{"formula": "Cu on the Al sublattice at the Σ3 (112)[1-10] symmetric tilt GB of Cu3Au-structured Al3Sc", "case": "substituting for Al 0.3 Å from the boundary plane, one solute atom per 1.64 nm²", "xc": "r2SCAN", "remark": "not checked against measurements", "energy change on moving the solute from a substitutional site in bulk Al3Sc to the segregation site [eV]": 0.03}